DFT results

Task: estimate the r²SCAN + SOC result for MgTeO4 in Pnc2.
Answer: magnitude of the valence-band spin splitting 0.00 meV and conduction-band spin splitting 0.00 meV

Q: What does r²SCAN + SOC give for CuK2As in Cmcm?
A: The magnitude of the valence-band spin splitting is 0.00 meV, the VB spin-splitting coefficient α is 0.00 eV Å, the conduction-band spin splitting is 0.00 meV and the conduction band spin splitting parameter αc is 0.00 eV Å.

Q: What does r²SCAN + SOC give for W4LuNa5O16 in I41/a?
A: The magnitude of the valence-band spin splitting is 0.00 meV, the VB spin-splitting coefficient α is 0.00 eV Å, the conduction-band spin splitting is 0.00 meV and the conduction band spin splitting parameter αc is 0.00 eV Å.

Task: estimate the r²SCAN + SOC result for C11H10Cu2I2N2S in P-1.
Answer: magnitude of the valence-band spin splitting 0.00 meV, VB spin-splitting coefficient α 0.00 eV Å, conduction-band spin splitting 0.00 meV and conduction band spin splitting parameter αc 0.00 eV Å

Q: What does r²SCAN + SOC give for HgNa3As in P21/m?
A: The magnitude of the valence-band spin splitting is 0.00 meV, the VB spin-splitting coefficient α is 0.00 eV Å, the conduction-band spin splitting is 0.00 meV and the conduction band spin splitting parameter αc is 0.00 eV Å.

Q: What does r²SCAN + SOC give for Mo2SrBaO8 in I-4m2?
A: The magnitude of the valence-band spin splitting is 0.00 meV and the conduction-band spin splitting is 0.00 meV.

Q: What does r²SCAN + SOC give for Pd3Ag3LiO8 in C2/m?
A: The magnitude of the valence-band spin splitting is 0.00 meV, the VB spin-splitting coefficient α is 0.00 eV Å, the conduction-band spin splitting is 0.00 meV and the conduction band spin splitting parameter αc is 0.00 eV Å.

Task: estimate the r²SCAN + SOC result for Ba3PbBr4F4 in P4mm.
Answer: magnitude of the valence-band spin splitting 110 meV, conduction-band spin splitting 280 meV and conduction band spin splitting parameter αc 1.2 eV Å